Within PBEsol, the iron tin carbide Fe₃SnC (space group #221) is found to have a DOS within ~0.4 eV of E_F of 1.121 states/eV per atom.